Calculated properties

Within r2SCANh, MgScNO (space group P4/mmm) (at 3 GPa) is found to have a calculated minimum vertical band gap of 1.945 eV.

rhombohedral ordered AlAs0.5Sb0.5 (space group No. 160) was studied in DFT-r2SCAN, where its calculated minimum vertical band gap equals 0.888 eV.

Within GLLB-SC, tetragonal ordered Cs0.5Na0.5MgAs0.75P0.25 (space group No. 107) is found to have a calculated minimum vertical band gap of 2.773 eV.

Within PBE0, tetragonal bismuth oxyselenide (space group No. 139) (P = 5 GPa) is found to have a calculated minimum vertical band gap of 2.959 eV.

orthorhombic TlCs2Cl3 (space group No. 71) (+1.5% biaxial strain parallel to (001), zero out-of-plane strain) was studied in SCAN0, where its calculated minimum vertical band gap equals 6.082 eV.

Within DFT-HSE06, rhombohedral SnPb3O6 (space group No. 148) is found to have a calculated minimum vertical band gap of 2.457 eV.

monoclinic ordered PbS0.4Te0.6 (space group No. 12) was studied in B3LYP, where its calculated minimum vertical band gap equals 1.537 eV.

orthorhombic zinc orthotitanate (space group No. 74) was studied in DFT-HSE06, where its calculated minimum vertical band gap equals 3.396 eV. In the lab, Zn2TiO4 (cubic inverse spinel, Fd-3m) shows an optical gap of 3.56 eV (direct Tauc plot, phase assigned within multiphase powder, diffuse reflectance Tauc plot).